We ran WC on WSe3 (Pm-3m) and found that its bulk modulus is 82 GPa.
When NiCo$_3$Si$_8$ (Cmmm, No. 65) (-0.8% biaxial strain in the (010) plane) is calculated with CHGNet 0.3.0 (machine-learned potential), the energy difference ΔE with respect to the unstrained lattice is 0.523 meV/atom and the average in-plane stress (tensile positive) is -0.722 GPa.